[rev-vdW-DF2] the reaction Ta(HCl)NCl* → TaNCl* + HCl* on N-terminated ε-TaN(10-11) (remark: a reactant or product has no intact minimum): d(Ta–Cl) at the transition state for the bond being cleaved = 3.16 Å, modulus of the imaginary harmonic frequency of the transition structure on a rigid slab = 46 cm-1, total net Bader charge of the adsorbed species in the TS geometry = -0.26 e, ZPE correction to the forward barrier = -0.02 eV